A $\mathrm{Au_{Pt}}$ center (next to 8 Pt and 4 Zn) in tetragonal Pt$_{5}$Pd$_{2}$Zn (space group I4/mmm, no. 139) (substitution level 1/25) was studied in DFT-LDA, where its D(E) averaged from about 0.4 eV below to about 0.4 eV above E$_{F}$ equals 1.012 states/eV per atom.
Within vdW-DF3-opt2, a $\mathrm{Ga_{B}}$ center in hexagonal CaPt$_{3}$B (space group P$\bar{6}$m2, no. 187) (substitution level 1/6) is found to have a D(E) averaged from about 0.4 eV below to about 0.4 eV above E$_{F}$ of 0.256 states/eV per atom.
Within GAM, tetragonal Ir$_{3}$Ni$_{4}$ (space group I4/mmm, no. 139) is found to have a D(E) averaged from about 0.4 eV below to about 0.4 eV above E$_{F}$ of 1.633 states/eV per atom.
Within GFN1-xTB (tight binding), As substituting for S (site 6 of 7) in TiMo3S7Se (space group Pm) (1 in 28) is found to have a D(E) averaged from about 0.4 eV below to about 0.4 eV above E$_{F}$ of 0.449 states/eV per atom.
hexagonal CsYbS$_{2}$ (space group P6$_{3}$/mmc, no. 194) was studied in GGA-PBEsol, where its D(E) averaged from about 0.4 eV below to about 0.4 eV above E$_{F}$ equals 3.128 states/eV per atom.
Within HSE, a neutral Sc-on-Mg antisite in Mg2Y3Sc (space group P4/mmm) (54-atom cell) is found to have a D(E) averaged from about 0.4 eV below to about 0.4 eV above E$_{F}$ of 0.964 states/eV per atom.
V substituting for Ta in TiTaCo2Al4 (space group P4mm) (1 in 4) was studied in HSE, where its D(E) averaged from about 0.4 eV below to about 0.4 eV above E$_{F}$ equals 0.424 states/eV per atom.
A neutral $\mathrm{Cu_{Pd}}$ center in tetragonal TaPd$_{2}$Cu (space group I4/mmm, no. 139) (32-atom supercell) was studied in r²SCAN, where its D(E) averaged from about 0.4 eV below to about 0.4 eV above E$_{F}$ equals 0.563 states/eV per atom.
Within LDA+SOC, tetragonal Mg$_{2}$Rh$_{3}$In (space group P4/mmm, no. 123) is found to have a D(E) averaged from about 0.4 eV below to about 0.4 eV above E$_{F}$ of 0.544 states/eV per atom.
Within HSE, Zr3NbAl12 (space group P4mm) is found to have a D(E) averaged from about 0.4 eV below to about 0.4 eV above E$_{F}$ of 0.246 states/eV per atom.
A $\mathrm{I_{Te}}$ center (site 1 of 3) in a sheet of Ta$_{2}$Te$_{3}$ (substitution level 1/18) was studied in TM, where its D(E) averaged from about 0.4 eV below to about 0.4 eV above E$_{F}$ equals 0.342 states/eV per atom.
Sn4BiTe5 (space group R-3m) was studied in r²SCAN, where its D(E) averaged from about 0.4 eV below to about 0.4 eV above E$_{F}$ equals 0.443 states/eV per atom.
Within r2SCAN+rVV10, a $\mathrm{Li_{Cu}}$ center in orthorhombic Rh$_{3}$CuAl$_{4}$ (space group Pmmm, no. 47) (substitution level 1/4) is found to have a D(E) averaged from about 0.4 eV below to about 0.4 eV above E$_{F}$ of 0.334 states/eV per atom.
A neutral Zn vacancy (site 3 of 3) in Zr4NbZn5 (space group P4/mmm) (40-atom cell) was studied in HSE, where its D(E) averaged from about 0.4 eV below to about 0.4 eV above E$_{F}$ equals 0.458 states/eV per atom.
A neutral $\mathrm{Sn_{Zn}}$ center in monoclinic BaSnZnSb$_{2}$ (space group Cc, no. 9) (30-atom supercell) was studied in GGA-PBEsol, where its D(E) averaged from about 0.4 eV below to about 0.4 eV above E$_{F}$ equals 0.301 states/eV per atom.
orthorhombic Mg$_{14}$NiSn (space group Amm2, no. 38) was studied in AM05, where its D(E) averaged from about 0.4 eV below to about 0.4 eV above E$_{F}$ equals 0.407 states/eV per atom.
A neutral $\mathrm{Va_{Ta}}$ center (site 1 of 3) in orthorhombic Ta$_{3}$Mo (space group Pmma, no. 51) (32-atom supercell) was studied in SCAN+rVV10, where its D(E) averaged from about 0.4 eV below to about 0.4 eV above E$_{F}$ equals 1.016 states/eV per atom.
A neutral Nb vacancy (site 1 of 3) in Nb3Mo3Al2C4 (space group P3m1) (48-atom cell) was studied in HSE (remark: doubtful: the cells may differ in a second way, such as a distortion that only some of them made, so their differences needn't come from the stated change), where its D(E) averaged from about 0.4 eV below to about 0.4 eV above E$_{F}$ equals 0.349 states/eV per atom.
A $\mathrm{Ba_{La}}$ center in tetragonal LaIr$_{2}$Zn$_{2}$B (space group P4/mmm, no. 123) (substitution level 1/4) was studied in HSEsol, where its D(E) averaged from about 0.4 eV below to about 0.4 eV above E$_{F}$ equals 0.261 states/eV per atom.
Within r2SCAN+SOC, a neutral $\mathrm{In_{Ag}}$ center in orthorhombic AgCuIn$_{4}$ (space group Cccm, no. 66) (36-atom supercell) is found to have a D(E) averaged from about 0.4 eV below to about 0.4 eV above E$_{F}$ of 0.348 states/eV per atom.
Bi substituting for Sb in AuSb (space group Pnma) (1 in 16) was studied in HISS, where its D(E) averaged from about 0.4 eV below to about 0.4 eV above E$_{F}$ equals 0.300 states/eV per atom.
V substituting for Mo (11-fold site) in Mo3Al8 (space group C2/m) (1 in 9) was studied in BLYP, where its D(E) averaged from about 0.4 eV below to about 0.4 eV above E$_{F}$ equals 0.297 states/eV per atom.
trigonal Co$_{9}$Ag$_{7}$ (space group P3m1, no. 156) was studied in r²SCAN, where its D(E) averaged from about 0.4 eV below to about 0.4 eV above E$_{F}$ equals 0.663 states/eV per atom, its spin polarization P close to the Fermi level equals -60.93 % and its largest on-site spin moment equals 2.034 μ_B.
A $\mathrm{Cd_{In}}$ center in trigonal La$_{3}$Rh$_{2}$In$_{3}$ (space group P31m, no. 157) (substitution level 1/9) was studied in rev-vdW-DF2, where its D(E) averaged from about 0.4 eV below to about 0.4 eV above E$_{F}$ equals 0.718 states/eV per atom.
Within rVV10, a $\mathrm{Si_{Ga}}$ center in rhombohedral Pt$_{3}$GaO$_{8}$ (space group R$\bar{3}$m, no. 166) (substitution level 1/4) is found to have a D(E) averaged from about 0.4 eV below to about 0.4 eV above E$_{F}$ of 0.582 states/eV per atom.
Within r2SCAN+SOC, a neutral $\mathrm{F_{i}}$ center in trigonal CsLiHgF$_{6}$ (space group P312, no. 149) (27-atom supercell) (remark: doubtful: the cells may differ in a second way, such as a distortion that only some of them made, so their differences needn't come from the stated change) is found to have a D(E) averaged from about 0.4 eV below to about 0.4 eV above E$_{F}$ of 0.415 states/eV per atom.
Within OFR2, monoclinic Ba$_{2}$Cu$_{4}$Zn$_{5}$ (space group C2/m, no. 12) is found to have a D(E) averaged from about 0.4 eV below to about 0.4 eV above E$_{F}$ of 0.462 states/eV per atom.
A neutral $\mathrm{Va_{In}}$ center in cubic AgIn$_{2}$ (space group Fm$\bar{3}$m, no. 225) (24-atom supercell) was studied in r2SCAN+SOC, where its D(E) averaged from about 0.4 eV below to about 0.4 eV above E$_{F}$ equals 0.354 states/eV per atom.
Within SG4, Cl substituting for C in Ti2W4CN5 (space group P3m1) (1 in 4) (remark: doubtful: the cell may not be fully relaxed) is found to have a D(E) averaged from about 0.4 eV below to about 0.4 eV above E$_{F}$ of 0.365 states/eV per atom.
orthorhombic Ti$_{3}$WSi$_{4}$ (space group Pmmm, no. 47) was studied in r²SCAN, where its D(E) averaged from about 0.4 eV below to about 0.4 eV above E$_{F}$ equals 0.532 states/eV per atom.
A neutral $\mathrm{Va_{B}}$ center (site 3 of 4) in orthorhombic GaB$_{4}$P$_{4}$Sb (space group Imm2, no. 44) (50-atom supercell) was studied in HSE12s, where its D(E) averaged from about 0.4 eV below to about 0.4 eV above E$_{F}$ equals 0.117 states/eV per atom.
A $\mathrm{Y_{Ba}}$ center in cubic Ba$_{2}$Ir$_{3}$O$_{9}$ (space group I23, no. 197) (substitution level 1/4) was studied in optPBE-vdW, where its D(E) averaged from about 0.4 eV below to about 0.4 eV above E$_{F}$ equals 0.698 states/eV per atom.